First-principles data

Ca2GeSe4 (space group P21/m) / HSE06 / V/N: 26.4 A^3/atom
AuSrS₂ (space group R3̄m) / LDA (remark: doubtful: the cell's symmetry or starting geometry may have kept it from a lower structure) / V/N: 31.2 A^3/atom
Zr₃Cd₂O₈ (space group C2/m), (010) plane strained biaxially by +1% / LDA / calculated energy band gap: 3.02 eV
Ru₅Nb₃Ti₂ (space group P4/mmm), under 5 GPa pressure / SOGGA / V/N: 14.5 A^3/atom